First-principles data

Q: What does r2SCAN give for NaAgZnSnS4 (I-4) (+1% equibiaxial strain in (100))?
A: The strain energy per atom is 0.630 meV/atom and the avg. in-plane stress (+ = tension) is 0.448 GPa.

Q: What does BEEF-vdW give for NbPd3Zn2 (P4/mmm)?
A: The formation energy from the elements is -0.46 eV atom⁻¹.

Q: What does PBEsol give for RbMgCrF6 (P312)?
A: The V/N is 15.9 Å^3/atom.

Task: estimate the LDA result for ordered In0.625Ga0.375S (P3m1).
Answer: reciprocal of the direction-averaged inverse hole effective mass 0.616 m_0

Q: What does SevenNet-l3i5 (machine-learned potential) give for MgRu2CoC (P4/mmm) (remark: without LO-TO splitting)?
A: The highest-frequency Γ mode without LO–TO splitting is 480 cm-1.

Task: estimate the HSE06 result for MgHg2S3 (Cc).
Answer: a-axis lattice constant 7.141 Å, cell length b 12.37 Å, cell parameter along the c axis 7.165 Å, mass density 5.814 g/cc, mean nearest-neighbor separation 2.489 Å and lattice angle β of the conventional cell 109.6 °

Task: estimate the r2SCAN result for FePtNi3 (Imm2).
Answer: formation energy from the elements -0.11 eV atom⁻¹

Task: estimate the MACE-MPA-0 (machine-learned potential) result for YInOSe2 (P4/nmm) (remark: without LO-TO splitting).
Answer: highest-frequency Γ mode without LO–TO splitting 452 cm-1

Task: estimate the rev-vdW-DF2 result for Pd3ZrSSe4 (P3m1).
Answer: calculated energy band gap 0.00 eV

Q: What does PBEsol give for Cd4SSeTe2 (C2/m)?
A: The formation energy from the elements is -0.35 eV atom⁻¹.

Q: What does PET-OMat-S (machine-learned potential) give for Co2RuPd (P21/m)?
A: The formation energy from the elements is 0.16 eV atom⁻¹.

Task: estimate the r2SCAN result for Pt5Au (P4/mmm).
Answer: near-Fermi-level density of states (DOS, window half-width ≈ 0.2 eV) 1.365 states/eV per atom